Simulation summary

When brittle cleavage along a (111) sheet of O solutes occupying Si lattice sites in cobalt disilicide (space group Fm-3m) (fluorite (C1) structure, 2.05 O atoms/nm², i.e. 1 per 4 primitive cells of the cleavage plane, no net charge in the cell, fracture between atomic planes separated by 1.53 Å, both surfaces terminated by Si) is calculated with r²SCAN (remark: not checked against measurements; r2SCAN probably overstates the clean faces' magnetism), the change in the relaxed work of separation per O atom (its segregation energy from the crystal to the new surface, negative if it embrittles) is -1.69 eV, the relative change in the relaxed work of separation (from the pure crystal's) is -16.5 % and the relaxed work of separation (both faces together) is 2.81 J/m².